We ran r²SCAN on Rb2HOBr [P2_1/m, No. 11] and found that its minimum first-shell distance around Br is 3.182 angstrom and its distance from bromine to the furthest atom in its first coordination sphere is 3.927 angstrom.

We ran r²SCAN on InTl3K2Br6 [C2, No. 5] and found that its minimum first-shell distance around Br is 3.285 angstrom and its distance from bromine to the furthest atom in its first coordination sphere is 3.375 angstrom.